Computed values

Compound, Theory, Remark, "Formation energy (against H2O(g), PH3(g), HF(g) and H2(g)) [eV]"
PFO adsorbed on the Rh(100) surface, optB88-vdW//rev-vdW-DF2, the same calculation in rev-vdW-DF2 missed its lab check, -2.98